DFT results

| crystal | space group | case | method | remark | result |
|---|---|---|---|---|---|
| PaCl4 | I41/amd | (001) surface, 5.6 Å film | PBEsol | - | largest on-site spin moment 1.105 μ_B |
| rhombohedral Ga2SnI6 | #146 | 2D form, 4 ML | MS0 | - | valence band maximum below the vacuum level 5.85 eV |
| orthorhombic SrAg2InGa | #44 | - | PET-OMat-S (machine-learned potential) | - | Hill-averaged shear modulus GH 11.40 GPa; modulus of elasticity (Hill average) 31.64 GPa; Poisson's ratio from the Hill-averaged bulk and shear moduli 0.388; longitudinal wave velocity of the polycrystalline aggregate 3.050 km/s; vt (polycrystal) 1.307 km/s; θD from the mean sound velocity 151.9 K |
| HfTiNi4 | F-43m | - | HSE06 | - | DOS within ~0.4 eV of EF 0.614 states/eV per atom |
| Hf3Pd4Ge2Si2 | C2/m | neutral Si-on-Pd antisite, 33-atom cell | vdW-DF-C09 | - | DOS within ~0.4 eV of EF 0.393 states/eV per atom |
| RbIn4I5 | I4/m | - | HISS | - | computed bandgap energy 2.52 eV |
| tetragonal Tl2MnSiSe4 | #121 | (100) surface plane, t_film = 11.9 Å | r2SCAN | not the ground state | largest on-site spin moment 4.464 μ_B |
| triclinic AuCoF6 | #2 | - | PBEsol+SOC | - | computed bandgap energy 0.34 eV |
| InSbSe3 | - | neutral Sb antisite on the In site in a sheet, periodic cell with 35 atoms | TM | - | computed largest gap near EF 0.950 eV; computed energy separation between the highest filled and lowest empty states 0.950 eV |
| orthorhombic MgLaNO | #29 | Sb atom occupying a Mg lattice site, substitution level 1/8 | r²SCAN+D3(BJ) | - | substitution energy E_sub 4.98 eV |
| SrMg2Rh | R3m | (11-20) surface, 9.2 Å film | r²SCAN+SOC | - | computed bandgap energy 0.00 eV |
| rhombohedral Cs2InBiI6 | #148 | - | LDA | - | hole eff. mass (directional harmonic avg.) 0.117 mₑ |
| Hg3Zn2Se5 | Cm | neutral Hg vacancy (site 1 of 3), 30-atom cell | rev-vdW-DF2 | - | computed energy separation between the highest filled and lowest empty states 0.000 eV |
| cubic Pd3PtCu4 | #229 | - | PBEsol | doubtful: the average over energy may be far from the value at the Fermi level itself, and can even change the other way | DOS within ~0.4 eV of EF 1.160 states/eV per atom |
| MoCr3Rh4 | I4/mmm | (100) surface, 3.7 Å film | PBEsol | not the ground state | nearest-neighbor distance averaged over all atoms 2.512 Å; vertical distance between the film's topmost and bottommost nuclei 2.011 Å; smallest interatomic separation 2.425 Å |
| monoclinic BaSbAs | #11 | (010) surface plane, t_film = 8.5 Å | r2SCAN | doubtful | DOS within ~0.2 eV of EF 0.422 states/eV per atom |
| monoclinic LaY5Bi6 | #12 | (010) surface plane, t_film = 13.4 Å | optB88-vdW | - | DOS within ~0.2 eV of EF 0.299 states/eV per atom |
| monoclinic FeSbSe | #14 | (010) surface plane, t_film = 12.1 Å | HSE06 | - | computed bandgap energy 0.50 eV |
| trigonal KIrS2 | #164 | (11-20) surface plane, t_film = 7.3 Å | r2SCAN | - | valence band maximum below the vacuum level 3.58 eV |
| tetragonal Zr4TiIn3 | #139 | (100) surface plane, t_film = 4.3 Å | LDA | - | computed bandgap energy 0.00 eV |
| ZrNbGa | P4/nmm | (100) surface, 7.6 Å film | GAM | - | E_vac − EF 3.52 eV |
| tetragonal Co2WSi3 | #115 | neutral Co vacancy, periodic cell with 24 atoms | r2SCAN | - | average nearest-neighbor outward relaxation at the defect site -0.032 Å; largest host-atom relaxation distance 0.250 Å |
| rhombohedral uranyl fluoride (UO2F2) | #166 | N atom occupying an O lattice site, substitution level 1/14 | rVV10 | - | lattice parameter along the a axis 4.250 Å; lattice constant c 14.95 Å; mean distance between the dopant and the closest atom 1.807 Å; change in cell volume per atom 0.075 % |
| monoclinic KGaCr2O8 | #12 | neutral K interstitial, periodic cell with 36 atoms | r2SCAN | doubtful: differences from other cells or methods may come from unequal k-meshes, smearings or other settings | largest on-site spin moment 0.301 μ_B |
| Y2PtTe | - | (11-20)-oriented film, around 10 Å in thickness, indices relative to the ordered structure's axes | HSE06 | - | computed bandgap energy 0.00 eV |
| Heusler ZrNi2Ga | Fm-3m | - | MGGAC | - | DOS within ~0.4 eV of EF 0.705 states/eV per atom |
| orthorhombic Ti5Te | #65 | - | r2SCAN | - | formation enthalpy -0.22 eV/atom |
| rhombohedral SrPbScBiO6 | #146 | - | HSE06 | - | average electron effective mass 0.62 mₑ |
| Al5P3AsSb | R3m | (11-20) surface, 6.0 Å film | PBEsol | - | valence band maximum below the vacuum level 5.02 eV |
| hexagonal lanthanum aluminum germanide (LaAlGe) | #194 | neutral La vacancy (site 2 of 2), periodic cell with 48 atoms | r2SCAN | - | DOS within ~0.4 eV of EF 0.298 states/eV per atom |
| hexagonal Zn4Al3 | #176 | neutral Al antisite on the Zn site (next to 3 Al and 9 Zn), 28-atom cell, Al-rich growth conditions | optB86b-vdW | doubtful: it includes the strain energy of another functional's geometry | defect formation enthalpy ΔHf 0.22 eV |
| ScIn3Al4N8 | C2 | neutral In vacancy (site 1 of 2), 32-atom cell | HSE06 | doubtful: the cell, or its vacuum, may be too small for this result | average nearest-neighbor outward relaxation at the defect site 0.425 Å; largest host-atom relaxation distance 0.758 Å |